We ran r2SCAN on a (101)-oriented surface of Ti2V2GeSi (P4mm) (outermost layer half a layer of Ti, subsurface V and, on the other side, outermost layer half a layer of Ti, subsurface Ti and V) and found that its mean surface energy γ is 2.84 J m⁻² and its average of the principal surface stresses (mean of both faces, tension positive) is 1.0 N/m.
We ran r2SCAN on the (011) surface of BaSi7N10 (Pc) (ending in N over N and Si2N and, on the other side, ending in N over Si) and found that its mean surface energy γ is 2.29 J m⁻² and its average of the principal surface stresses (mean of both faces, tension positive) is -0.2 N/m.